Ta3Si3C5 in Cm; revTPSS; DOS within ~0.4 eV of EF 0.183 states/eV per atom
TaNb2N3 in Cm, substitutional sulfur impurity at the nitrogen site (S_N) (next to 3 Nb and 3 Ta), 1 in 18; DFT-PBEsol; DOS within ~0.4 eV of EF 0.093 states/eV per atom
GaAlP2 in R3m, neutral phosphorus monovacancy (V_P) (next to 1 Al and 3 Ga), 28-atom cell; DFT-PBE (remark: doubtful); total magnetization of the cell 0.026 μ_B; largest local magnetic moment (spin contribution) 0.002 μ_B
Y2Sc2InN5 in R3m, substitutional silicon impurity at the nitrogen site (Si_N) (site 3 of 5), 1 in 15; DFT-HSE06; computed energy gap between occupied and unoccupied states 0.000 eV; total magnetization of the cell 1 μ_B; largest local magnetic moment (spin contribution) 0.223 μ_B